Computed values

With r2SCAN+D3(BJ), we obtain for CO2-III (Cmce) (+1.2% uniaxial strain along [100]) a directional harmonic mean hole mass ⟨1/mh*⟩⁻¹ of 2.746 m_0, an elastic strain energy of -0.100 meV atom⁻¹ and a σ (uniaxial, tension positive) of 0.193 GPa.
Calculations on LaYSi2O7 (C2/c) (C2 order with 33% unlike pairs) with HSE06 yield a relative energy taking the C2 atomic ordering with 100% unlike-species pairs as zero of 20.66 meV atom⁻¹.
With r2SCAN+SOC, we obtain for Al₃Ru₂ (I4/mmm, #139) (at 2.5 GPa) a D(E) averaged from about 0.2 eV below to about 0.2 eV above EF of 0.233 states/eV per atom.
With vdW-DF-cx, we obtain for anatase O₂Ti (+1.5% shear strain between [001] and [110]) an elastic strain energy of 0.152 meV atom⁻¹ and a shear stress σs of 0.631 GPa.
Calculations on CuNi₅Sb₂ (R3m, #160) (R3m order with 75% unlike pairs) with optPBE-vdW (remark: doubtful: it includes the strain energy of another functional's geometry) yield a relative energy taking the R-3m atomic ordering with 100% unlike-species pairs as zero of 46.68 meV atom⁻¹.
With r²SCAN, we obtain for As₆GaIn₆Sb (R3m, #160) (+3.6% biaxial strain in the (0001) plane) a volume per atom of 30.1 Å³ per atom.
Calculations on AgAsNi (F-43m, #216) with WC yield a volume per atom of 16.1 Å³ per atom.
Calculations on C₁₆H₁₄IN₃S₂ (P1, #1) with rVV10 yield a ΔHf of -0.03 eV/atom.